- amorphous ternary oxide containing gallium and zinc in a mole ratio of 1 to 5, O atom (bonded to 3 Zn; 1.80 Å from the defect) at interstitial H (charge -1; as a hydroxyl; nearest metals Zn at 2.4 Å, Zn at 2.4 Å, Zn at 2.6 Å, Zn at 2.6 Å and Zn at 3.3 Å): HSE06 on r2SCAN geometries (remark: such values missed their lab check; a learned potential made the glass; it may ionize in a larger cell; metals trap two of the electrons, and in HSE06 such forms are almost never as stable as charge +1; includes a lasting rearrangement of the glass) oxygen-17 quadrupolar coupling C_Q 4.46 MHz
- gas-phase dissociation Si(OMe)3(OiPr)⁺ → Si(OMe)2(OiPr)⁺ + OCH3: ωB97M-V//ωB97X-D3(BJ) (remark: not checked against measurements) ΔE_diss(0 K) 1.85 eV
- CHCHCHCO* → CCHCHCO* + H* on Ru(0001): rev-vdW-DF2 (remark: not checked against measurements) energy of reaction with all species adsorbed separately -0.36 eV
- reaction of adsorbed cyclo[CCH(O)CH2CH2CCHCH2CH2] with adsorbed O to adsorbed cyclo[CCH(O)CH2CH2CCHCH2CH] and OH on Rh(111): RPBE//rev-vdW-DF2 (remark: only an estimate, as no saddle converged) activation barrier with respect to the separately adsorbed reactants 1.14 eV
- isolated slab of 2 cation layers cleaved from bulk α-Ga2O3 (corundum, R-3c) along the (11-20) plane, indexed on a 5.0 × 5.0 × 13.4 Å cell, bare: r2SCAN+rVV10 (remark: not checked against measurements; it may have no barrier to the lower form; only metastable) diagonal component of the surface stress tensor along the 5.33 Å cell edge (tension positive) 0.59 N/m, surface stress ⊥ 5.33 Å cell edge (+ tensile, − compressive) 2.57 N/m, shear surface stress along the 5.33 Å cell edge (absolute value) 1.46 N/m
- elemental silicon-I, Au interstitial, charge +1, no free-carrier scattering, 1e20 defects/cm³: HSE06 (partly with r2SCAN force constants) + T-matrix and Boltzmann transport (remark: the same calculation in r2SCAN missed its lab check on dopants that give free carriers; from a small supercell, whose images affect the defect strongly; rough, as an atom is too loosely held to be harmonic) average rate of phonon scattering by defects at 1 THz from bond-stiffness changes alone 0.054 ns⁻¹, average rate of phonon scattering by defects at 1.5 THz from bond-stiffness changes alone 0.30 ns⁻¹, average rate of phonon scattering by defects at 2 THz from bond-stiffness changes alone 1.1 ns⁻¹, average rate of phonon scattering by defects at 3 THz from bond-stiffness changes alone 21 ns⁻¹, average rate of phonon scattering by defects at 4 THz from bond-stiffness changes alone 140 ns⁻¹, average rate of phonon scattering by defects at 6 THz from bond-stiffness changes alone 180 ns⁻¹
- oxygen vacancy near the Al2O3/GaN(0001) interface, 3.6 Å into the amorphous Al2O3 from interface 1, the Ga face, (0001), of GaN against Al2O3, at a site bonded to 3 Al: hybrid DFT (HSE06) (remark: one site in one model) net spin polarization N↑ − N↓ in charge state 0 0.00 Bohr magnetons, shortest Al···Al separation across the vacancy, charge state 0 2.92 Å
- gaseous SeH(OtBu), name: (tert-butoxo)hydridoselenium: CCSD(T)//ωB97X-D3(BJ) (remark: not checked against measurements) first vertical ionization energy 8.87 eV, EA (adiabatic) 0.58 eV, VDE of the anion 2.17 eV
- a-InGaZnO4 (6.9 OH/nm²), Al atom (bonded to O and 2 C, and to O of the surface) of intact adsorbed AlMe2(OiPr), coverage 0.86 per nm²: r2SCAN ΔSCF on r2SCAN+rVV10 geometries (remark: not checked against measurements; one small patch, and a learned potential made the glass; the surface is metastable, as it has a lower form; a bond of the surface opens) ΔBE(Al 2p3/2) vs. Al bonded to O and 2 C in AlMe2(OiPr) gas -1.76 eV, initial-state part of the Al 2p3/2 shift (relative to Al bonded to O and 2 C in gaseous AlMe2(OiPr)) -0.62 eV, final-state (screening) part of the Al 2p3/2 shift (relative to Al bonded to O and 2 C in gaseous AlMe2(OiPr)) -1.14 eV
- S in place of an interfacial Sc atom in the Al3Sc(111)/Ti(0001) coincidence cell, most stable site, one solute atom per 0.87 nm², matched at 1:4 surface cells, rotated by 0°, Ti strained by -1.6% and -1.6%: DFT (r2SCAN) (remark: an idealized interface, with no sites tried inside the Ti) nearest Ti neighbour distance from the S solute 2.41 Å, nearest Al neighbour distance from the S solute 2.94 Å, Hirshfeld magnetic moment of the S solute 0.00 Bohr magnetons, Voronoi polyhedral volume of the S solute atom 16.5 Å3
- clean Cu(111) surface, reaction HfI4 → HfI3* + I* at a full inhibitor layer of butanethiol (bound by BuSH → C4H9S* + ½ H2; 6.1 per nm²), less one molecule per cell,, 1.48 nm² cell: r2SCAN+rVV10 (remark: includes a rearrangement of the surface; the inhibitors move aside, over an unknown barrier) Hf–I distance of the forming or breaking bond in the activated complex 3.66 Å, I–Cu distance of the forming or breaking bond in the activated complex 2.76 Å
- bare W(110), reaction BuNH2 → C4H10N* + H* (by C-H scission; BuNH2 = butylamine), 1.13 nm² cell, gas at 10 Pa: transition-state theory on r2SCAN+rVV10 (remark: this method missed its lab check on sticking probabilities; assumes that the H is carried off) log10 of net reaction events per site per second at 150 °C, disregarding competing reactions 4.5, log10 of net reaction events per site per second at 250 °C, disregarding competing reactions 4.4, log10 of net reaction events per site per second at 350 °C, disregarding competing reactions 4.4, log10 of net reaction events per site per second at 450 °C, disregarding competing reactions 4.4